DFT results

With GGA-PBEsol, we obtain for MgGaAlSe2S2 [C2] a mean high-frequency relative permittivity of 5.688 and a long-wavelength index of refraction (isotropic average) of 2.385.

With GGA-PBEsol, we obtain for Hf3TiNi4Si4 [No. 215] (remark: doubtful) a mean high-frequency relative permittivity of 20.24 and a long-wavelength index of refraction (isotropic average) of 4.498.

Calculations on Zn2Si2PSb3 [No. 5] with GGA-PBEsol (remark: doubtful) yield a mean high-frequency relative permittivity of 16.24 and a long-wavelength index of refraction (isotropic average) of 4.030.

With GGA-PBEsol, we obtain for CaMg2CdTe2Se2 [No. 139] (remark: doubtful) a mean high-frequency relative permittivity of 8.691 and a long-wavelength index of refraction (isotropic average) of 2.948.

Calculations on Mg2ZrTiO6 [No. 14] with GGA-PBEsol yield a mean high-frequency relative permittivity of 5.323 and a long-wavelength index of refraction (isotropic average) of 2.307.

With N12, we obtain for Cd3Zn2S3Te2 [No. 119] (remark: doubtful) a mean high-frequency relative permittivity of 7.185 and a long-wavelength index of refraction (isotropic average) of 2.680.

With GGA-PBEsol, we obtain for CsRbInBiI6 [No. 146] (remark: doubtful) a mean high-frequency relative permittivity of 8.028 and a long-wavelength index of refraction (isotropic average) of 2.833.

With GGA-PBEsol, we obtain for Ag3AuHg4S4 [No. 2] (remark: doubtful: it relaxed to a cell whose proportions differ from the given one's by over 8%) a mean high-frequency relative permittivity of 11.24 and a long-wavelength index of refraction (isotropic average) of 3.352.

Calculations on BaSrS2O8 [No. 164] with EV93 yield a mean high-frequency relative permittivity of 2.384 and a long-wavelength index of refraction (isotropic average) of 1.544.

Calculations on Zn2SnGeO6 [No. 146] with GGA-PBEsol yield a mean high-frequency relative permittivity of 4.856 and a long-wavelength index of refraction (isotropic average) of 2.204.

With SOGGA, we obtain for CaHgO2 [P63/mmc] a mean high-frequency relative permittivity of 4.238, a long-wavelength index of refraction (isotropic average) of 2.058 and a birefringence Δn (ne − no) of 0.305.

With EV93, we obtain for Y2VAsO8 [No. 119] a mean high-frequency relative permittivity of 3.726, a long-wavelength index of refraction (isotropic average) of 1.930 and a birefringence Δn (ne − no) of 0.174.

Calculations on BaSrAg2Sb2Se6 [Pm] with r²SCAN (remark: doubtful) yield a mean high-frequency relative permittivity of 9.475 and a long-wavelength index of refraction (isotropic average) of 3.078.

Calculations on MgPbSSe [P-6m2] with GGA-PBEsol (remark: doubtful) yield a mean high-frequency relative permittivity of 10.56 and a long-wavelength index of refraction (isotropic average) of 3.250.

With GGA-PBEsol, we obtain for K4LiCuAsSb [No. 8] (remark: doubtful) a mean high-frequency relative permittivity of 6.663 and a long-wavelength index of refraction (isotropic average) of 2.581.

With GGA-PBEsol, we obtain for CsRb3Au4O4 [Imm2] a mean high-frequency relative permittivity of 4.046 and a long-wavelength index of refraction (isotropic average) of 2.011.

With GGA-PBEsol, we obtain for Rb2KTcO4 [No. 82] (remark: doubtful) a mean high-frequency relative permittivity of 3.408 and a long-wavelength index of refraction (isotropic average) of 1.846.

With GGA-PBEsol, we obtain for CsRbNb2N4 [No. 216] a mean high-frequency relative permittivity of 7.244, a long-wavelength index of refraction (isotropic average) of 2.692 and a birefringence Δn (ne − no) of 0.000.

With GGA-PBEsol, we obtain for K2TeIBr3 [No. 42] a mean high-frequency relative permittivity of 3.971 and a long-wavelength index of refraction (isotropic average) of 1.993.

With AK13, we obtain for BaY2O4 [No. 227] a mean high-frequency relative permittivity of 3.441, a long-wavelength index of refraction (isotropic average) of 1.855 and a birefringence Δn (ne − no) of 0.000.

Calculations on KNa2GaH6 [Fm-3m] with SG4 yield a mean high-frequency relative permittivity of 3.587, a long-wavelength index of refraction (isotropic average) of 1.894 and a birefringence Δn (ne − no) of 0.000.

With HLE16, we obtain for CaAlAsO [No. 186] a mean high-frequency relative permittivity of 5.604, a long-wavelength index of refraction (isotropic average) of 2.367 and a birefringence Δn (ne − no) of -0.417.

With GGA-PBEsol, we obtain for Zn3SeTe2 [P63mc] (remark: doubtful) a mean high-frequency relative permittivity of 8.607 and a long-wavelength index of refraction (isotropic average) of 2.934.

With GGA-PBEsol, we obtain for Ca2SiGeO6 [No. 225] a mean high-frequency relative permittivity of 4.061, a long-wavelength index of refraction (isotropic average) of 2.015 and a birefringence Δn (ne − no) of 0.000.